According to DD-r2SCANH with spin-orbit coupling, Cs2TiSnW2O8(AsO4)2 in P1, triclinic has a calculated bandgap energy of 6.55 eV. At the DFT-r2SCAN level, BaNb4O6 in P4/mmm, tetragonal shows a calculated bandgap energy of 0.00 eV.